Calculated properties

optB88-vdW on rev-vdW-DF2 geometries predicts that an ordered monolayer of the alcohol C8H18O (R-OH → RO* + ½ H2, R = octyl) on bare Co(0001) surface (4.76 molecules per square nanometre, with 1 in the computational cell) (remark: not checked against measurements; uncertain by about 0.2 μB) has a change in the ferromagnetic slab's spin moment on coating of -0.1 μB per molecule.